{"formula": "4H-SiC", "case": "osmium substituting for silicon (OsSi), 4H polytype, charge +1, spin 1/2, on the quasi-cubic site of Si, about Cs symmetry, nucleus: Os with 4 C at 1.95 to 1.98 Å, part of the defect and with the most spin", "xc": "DD-PBE0 on HSE06 geometries", "net spin on the atom (in its Voronoi cell) [electrons]": 0.631}
{"formula": "HfO2", "sg": "No. 29", "case": "fluorine–lanthanum complex (FO–LaHf), charge +1, spin 1/2, on the O site with 3 Hf at a mean 2.10 Å, about C1 symmetry, nucleus: Hf with 7 O at 2.03 to 2.26 Å, 4.01 Å from the atom with the most spin", "xc": "DD-PBE0 on HSE06 geometries", "remark": "a lower, rearranged state exists; the electron may be partly the host's own", "net spin on the atom (in its Voronoi cell) [electrons]": 0.008}